{"formula": "PdCl2 (bulk)", "sg": "Pnnm", "case": "etch reaction PdCl2(s) + 2 CO(g) → PdCl2(CO)2(g)", "xc": "RPBE//r2SCAN+rVV10", "remark": "only r2SCAN+rVV10 has a lab check's verdict", "overall reaction energy per atom removed [eV]": -1.16}